First-principles data

FeCoMn2B4 (space group Pm) / SevenNet-l3i5 (machine-learned potential) (remark: without LO-TO splitting) / maximum zone-center phonon frequency (no LO-TO splitting) 657 cm^-1